HSE06+SOC run on Ba2Ca2BiSbO in I4mm, holes finished: thermoelectric power (TEP) at 300 K with doping of 1e+18 per cubic centimetre = 357 μV/K, thermoelectric power (TEP) at 300 K with doping of 1e+19 per cubic centimetre = 176 μV/K, thermoelectric power (TEP) at 300 K with doping of 1e+20 per cubic centimetre = 46 μV/K
r2SCAN+SOC run on AgPSe3F6 in C2/m, holes finished: thermoelectric power (TEP) at 300 K with doping of 1e+18 per cubic centimetre = 655 μV/K, thermoelectric power (TEP) at 300 K with doping of 1e+19 per cubic centimetre = 457 μV/K, thermoelectric power (TEP) at 300 K with doping of 1e+20 per cubic centimetre = 266 μV/K, thermoelectric power (TEP) at 300 K with doping of 1e+21 per cubic centimetre = 106 μV/K